DFT results

Within r2SCAN+D3(BJ), C6H4N2O (P21/c, monoclinic) (P = 0.5 GPa) (remark: doubtful) is found to have a hole conductivity effective mass (directional harmonic mean) of 3.994 m0. Si3Ge2Sn (I-4m2) was studied in r²SCAN, where its hole conductivity effective mass (directional harmonic mean) equals 0.140 m0, its VRH shear modulus G equals 53.11 GPa, its Young's modulus (Voigt–Reuss–Hill average) equals 129.6 GPa, its elastic stiffness constant C11 equals 156.8 GPa and its elastic stiffness constant C12 equals 24.74 GPa. ordered KGaI0.5Br2.5 (P1, triclinic) was studied in GGA-PBEsol, where its hole conductivity effective mass (directional harmonic mean) equals 0.823 m0, its VRH shear modulus G equals 5.12 GPa, its Young's modulus (Voigt–Reuss–Hill average) equals 13.59 GPa, its Poisson's ratio (Voigt–Reuss–Hill average) equals 0.326 and its longitudinal wave velocity of the polycrystalline aggregate equals 2.295 km s⁻¹. Within r2SCAN+rVV10, cubic RbCdF3 (remark: doubtful) is found to have a hole conductivity effective mass (directional harmonic mean) of 1.021 m0. AuGaS2 (P42/m, tetragonal) was studied in r²SCAN (remark: doubtful), where its hole conductivity effective mass (directional harmonic mean) equals 1.095 m0. Be2Zn3S5 (R3m, rhombohedral) (P = 5 GPa) was studied in r²SCAN, where its hole conductivity effective mass (directional harmonic mean) equals 0.523 m0. Within GGA-PBEsol, Mg3S2Se (R3m) is found to have a hole conductivity effective mass (directional harmonic mean) of 0.661 m0, a VRH shear modulus G of 16.64 GPa, a Young's modulus (Voigt–Reuss–Hill average) of 45.27 GPa, an elastic stiffness constant C11 of 78.58 GPa and an elastic stiffness constant C12 of 45.77 GPa. orthorhombic tridymite (SiO2) (C2221, orthorhombic) (+5.4% [001]/[100] shear strain) was studied in GLLB-SC (remark: doubtful), where its hole conductivity effective mass (directional harmonic mean) equals 2.617 m0.